Simulation summary

Within r2SCAN, Bi2Pt3S2 (space group No. 199) is found to have a magnetic moment of 0.00 μB per atom.